DFT results

bixbyite lanthanum oxide, Nb-for-La substitution, Wyckoff 24d, CN = 6 (O), d_avg = 2.45 Å by DFT-HSE06 => r_min(Nb–O), charge state q = -1 1.97 Å, displacement of Nb from the lattice site in charge state -1 0.81 Å, r_min(Nb–O), charge state q = -2 1.97 Å, displacement of Nb from the lattice site in charge state -2 0.80 Å